DFT results

When Mo migration by the vacancy mechanism in NiAl in Pm-3m (on Ni's site, paired with a vacancy of Ni, rich limits set by the pure elements or spontaneous vacancies, ignoring other compounds) is calculated with optB86b-vdW on r2SCAN geometries (remark: the same calculation in r2SCAN missed its lab check; an upper bound; diffusion in real samples may be far faster), the Q with thermal equilibrium vacancies (Ni-rich limit) is 3.46 eV and the Q with thermal equilibrium vacancies (Al-rich limit) is 2.40 eV.

When Sn migration by the vacancy mechanism in ZrN in Fm-3m (on N's site, paired with a vacancy of N, rich limits set by the pure elements or spontaneous vacancies, ignoring other compounds) is calculated with PBEsol on r2SCAN geometries (remark: the same calculation in r2SCAN missed its lab check; diffusion in real samples may be far faster), the Q with thermal equilibrium vacancies (Zr-rich limit) is 3.01 eV and the Q with thermal equilibrium vacancies (N-rich limit) is 5.98 eV.